DFT results

DFT-r2SCAN gives 4H-SiC (P63mc) at a substitutional Bi doping level of 3.8×10²⁰/cm³ (0.781% of C lattice sites) (neutral dopants repeated periodically, hexagonal (h) site with 4 Si neighbors, r2SCAN lattice constants of the undoped host, site symmetry 3m) (remark: not checked against measurements; another form is close in energy, and other methods may prefer it) an average distance from Bi to its nearest neighbors of 2.353 Å, a shortest Bi nearest-neighbor distance of 2.351 Å, a maximum nearest-neighbour distance of Bi of 2.359 Å, an off-site displacement of the bismuth atom of 0.01 Å, a magnetic moment per dopant atom of 0.45 Bohr magnetons and a mean radius R1 of the replaced atom's first coordination shell in the dopant-free host of 1.886 Å.